Computed values

compound, symmetry, case, functional, VBM depth below vacuum [eV]
(100) AgGaS₂ surface, Pmn2₁, film thickness 5.8 Å, HSE06, 6.53